{"compound": "bixbyite In2O3", "system": "defect pair of Si at the In position and N at the O position, charge +3, spin 1/2, on the In site with 6 O at a mean 2.19 Å, about C1 symmetry, nucleus: In with 6 O at 2.11 to 2.35 Å, 3.22 Å from the atom with the most spin", "method": "HSE06 hybrid DFT", "remark": "the isotropic part lacks core polarization", "indium-115 isotropic HFC constant [MHz]": 40.5, "b(¹¹⁵In) (A∥ = a + 2b) [MHz]": 5.22}
{"compound": "InGaZnO4", "space_group": "P2/m", "system": "defect pair of an O vacancy defect and a Ga vacancy defect, Ga and Zn ordered in rows, charge 0, spin 1/2, on the O site with 2 Ga and 2 Zn at a mean 1.99 Å, about C1 symmetry, nucleus: In with 6 O at 2.10 to 2.26 Å, 4.75 Å from the atom with the most spin", "method": "DD-PBE0 on HSE06 geometries", "remark": "the isotropic part lacks core polarization", "indium-115 isotropic HFC constant [MHz]": -12.4, "b(¹¹⁵In) (A∥ = a + 2b) [MHz]": 0.45}